HISS + transition-state theory with r²SCAN prefactors run on O vacancy in low-density a-InGaZnO4 (density 5.53 g/cm³), sample #8, 168 atoms (remark: a learned potential made the glass; not checked against measurements) finished: trap-limited defect diffusivity at 100 °C as log10(D in cm²/s), E_F at the CBM, trapping in charge state 0 = -32.2, trap-limited defect diffusivity at 200 °C as log10(D in cm²/s), E_F at the CBM, trapping in charge state 0 = -25.8, trap-limited defect diffusivity at 300 °C as log10(D in cm²/s), E_F at the CBM, trapping in charge state 0 = -21.6, trap-limited defect diffusivity at 400 °C as log10(D in cm²/s), E_F at the CBM, trapping in charge state 0 = -18.6